Calculated properties

Within HSE06 hybrid DFT, orthorhombic LaAu2ZnSn [No. 22] is found to have an average DOS within approximately ±0.4 eV of the Fermi level of 0.425 states/eV per atom.
Within r2SCAN meta-GGA, Ru7Ir [Fmm2] is found to have an electron-phonon coupling strength λ of 0.451 and an electron mean free path at 300 K of 7.989 nm.
Within r2SCAN meta-GGA, rhombohedral Zr2PdAl3 [No. 166] (+3% uniaxial strain parallel to [1-100]) (remark: without LO-TO splitting) is found to have a maximum zone-center phonon frequency (no LO-TO splitting) of 434 cm-1.
tetragonal NbAuAl [No. 107] was studied in MS2, where its average DOS within approximately ±0.2 eV of the Fermi level equals 0.563 states/eV per atom, its average electron speed at the Fermi level equals 3.793 10⁵ m/s and its ΔE relative to P63/mmc equals -8.36 meV/atom.
Sc2ZnAl [Pmma] was studied in r2SCAN meta-GGA, where its volume per atom equals 18.9 Å³ per atom.
hexagonal KAuBr2 [No. 194] was studied in rSCAN, where its calculated direct gap Eg,dir equals 3.556 eV.
Within GGA-PBEsol, LaY2AlC [P4/mmm] is found to have a volume per atom of 24.1 Å³ per atom.
orthorhombic CaIrPd [No. 74] was studied in GGA-PBEsol, where its formation energy equals -0.51 eV per atom.
Within GGA-PBEsol, tetragonal YPt2Cu [No. 123] (in the unit cell of YPt2Pd) is found to have a minimum optical phonon frequency ω_min at the Γ point (imaginary modes negative) of 67.84 cm-1, an e-ph resistivity at 300 K (I ∥ ab) of 10.56 uOhm cm, a c-axis ρe-ph at 300 K of 8.112 uOhm cm, an electron-phonon coupling strength λ of 0.130 and an electron mean free path at 300 K of 28.67 nm.
orthorhombic Ba2MgInZn2Ga4 [No. 21] ((001) biaxial strain, ε = -1%) was studied in TASK (remark: doubtful), where its average DOS within approximately ±0.2 eV of the Fermi level equals 0.359 states/eV per atom.
Within HSE06 hybrid DFT, monoclinic scandia (Sc2O3) [No. 12] (in the unit cell of Ga2O3) (remark: doubtful: a control may not isolate what it is meant to, or may not be quite as described) is found to have a calculated energy gap of 4.78 eV. As measured, unstrained Sc2O3 (cubic, Ia-3) has a band gap of 6.0 eV.
NbCrMo [Imma] was studied in r2SCAN meta-GGA, where its average DOS within approximately ±0.4 eV of the Fermi level equals 1.050 states/eV per atom, its highest phonon frequency at q = 0 for the cell used in the calculation equals 379.0 cm-1 and its mixing energy relative to NbCr2 and NbMo2 in the Fd-3m structure equals 28.91 meV/atom.
Within GGA-PBEsol, GaBAs2 [R3m] (at 7.5 GPa) is found to have a volume per atom of 16.8 Å³ per atom.
orthorhombic Mo2RhIr [No. 47] was studied in MS-PBEl, where its average electron speed at the Fermi level equals 6.225 10⁵ m/s.
Within r2SCAN meta-GGA, rhombohedral cesium hexafluoroaurate (CsAuF6) [No. 148] (-3% (10-10) biaxial strain, out-of-plane dimension fixed) is found to have a minimum optical phonon frequency ω_min at the Γ point (imaginary modes negative) of 70.78 cm-1, a relative permittivity εr (electronic contribution, averaged over directions) of 2.551 and an orientationally averaged refractive index in the long-wavelength limit of 1.597.
monoclinic NaLiZnSe2 [No. 8] was studied in optB88-vdW, where its calculated energy gap equals 1.00 eV.